First-principles data

compound & case & theory & magnetic moment within the N's atomic spheres (at 5.01 fs) [μB] & magnetic moment within the N's atomic spheres (at 9.64 fs) [μB] & magnetic moment within the N's atomic spheres (at 14.8 fs) [μB] & magnetic moment within the N's atomic spheres (at 21.84 fs) [μB] & magnetic moment within the N's atomic spheres (at 30.16 fs) [μB] & magnetic moment within the N's atomic spheres (at 41.08 fs) [μB] \\
\hline
clean TiN(100) surface & recoil ejection of N from the surface, kick 25° from the outward normal at a random open azimuth to the N atom, which has 5 N-Ti bonds to the surface and is outermost, 0.71 nm² cell at 0 K, one trajectory after a recoil of 11.89 eV & r2SCAN molecular dynamics & 0.00 & 0.00 & 0.00 & 0.98 & 1.37 & 1.58 \\